Calculated properties

| Crystal | Case | Theory | Remark | Solution energy (against bulk Ca) [eV] | Solution energy (against a free Ca atom) [eV] |
|---|---|---|---|---|---|
| interstitial Ca in amorphous AlN | total charge +2, E_F halfway between the band edges, sample mean over cells with the metal at each cell's lowest-energy site | PBEsol on r2SCAN geometries | not checked against measurements; a learned potential made the glass | -0.65 | -2.76 |